Calculated properties

Compound & Symmetry & Case & Theory & Remark & Result \\
\hline
aluminium nitride (AlN) & - & Sc on the Al site complexed with Li on the Al site (ScAl–LiAl), charge -1, spin 1/2, about Cs symmetry, nucleus: Al with 4 N at 1.85 to 1.91 Å, 1.85 Å from the atom with the most spin, mean of 2 alike & PBEsol on HSE06 geometries & the isotropic part lacks core polarization & isotropic ²⁷Al hyperfine coupling a -17.2 MHz; axial ²⁷Al hyperfine coupling b (A∥ = a + 2b) 0.76 MHz \\
zinc-blende GaP & F-43m & Pt on Ga's site & DD-RSH-CAM & a charge may not be stable & lowest stable charge -3 e \\
hydroxylated monoclinic ZrO2(-111), with 4.5 bridging OH per nm² & - & C atom (bonded to 3 H and Al; C-Al 1.99 Å) of intact adsorbed AlMe2(OiPr), coverage 0.75 per nm² & r2SCAN on r2SCAN+rVV10 geometries & a bond of the surface opens & Bader charge of C (ground state) -0.66 e; Bader charge of C (with the core hole, counting its charge) -1.35 e; adsorbate's gain of Bader electrons with the core hole (which overstates the charge transfer) 0.12 \\
non-crystalline In–Ga–Zn oxide with [In]:[Ga]:[Zn] = 5:1:6 & - & O atom (bonded to 2 In and 1 Zn at 1.91 to 2.16 Å), defect-free, quenched sample 7 & LAK on r2SCAN geometries & such values missed their lab check; a learned potential made the glass & quadrupole coupling C_Q of ¹⁷O 3.71 MHz \\
O2 adsorbed on CO-precovered Ru(0001) with 5.9 CO per nm² & - & 1.02 nm² cell & rev-vdW-DF2 & an adsorbed state may be short-lived & net Bader charge on the adsorbate -0.85 e; work function change on adsorption 0.12 eV; highest harmonic wavenumber of the adsorbate 619 cm-1 \\
reaction Ti(N(CH3)2)4* → Ti(N(CH3)2)3* + N(CH3)2* on Si-terminated C54-TiSi2(111) precovered with 5.5 I per nm² & - & 1.82 nm² cell & rev-vdW-DF2 & the barrier may be too high, as the path starts above the reactants' lowest state; the layer rearranges into a higher form than its reference, and a lower one may exist & Ti-N distance in the transition state (breaking bond) 3.21 Å; magnitude of the transition state's imaginary frequency (rigid slab) 16 cm-1; net Bader charge on the adsorbate in the transition state -0.06 e; zero-point correction to the forward barrier 0.11 eV \\
reaction Cu(P(CH3)3)(acac)* → Cu(acac)* + P(CH3)3* on Al-terminated θ-CuAl2(001) precovered with 1.6 acac per nm² & - & 1.83 nm² cell, acac: acetylacetonate & RPBE//rev-vdW-DF2 & the surface itself rearranges; an adsorbed state may be short-lived; it may split as it lands; the saddle has no imaginary mode on a rigid slab & activation barrier from the adsorbed reactant 0.96 eV \\
the reaction Al(CH2CHCH2)(N(CH3)2)* → Al(CH2CHCH2)* + N(CH3)2* on Al-terminated Ni2Al3(10-11) & - & - & r2SCAN+rVV10//rev-vdW-DF2 & this method puts whole depositions too far uphill & reaction energy (each species adsorbed separately) 0.34 eV \\